Computed values

TlPbCl3 (Pnma) by evGW0@PBEsol => calculated band gap 4.13 eV
HfZrB2 (P4/mmm), on the lattice of HfZrC2 by r2SCAN => lowest ω_opt(Γ) (< 0 if imaginary) 149.5 cm-1
Ag3AuIn5Sn3 (Cm) by HSE06 => calculated band gap 0.00 eV
Zr5TaSi4 (P4/m) by PET-OMAD-S (machine-learned potential) => atomic volume 17.7 Å^3/atom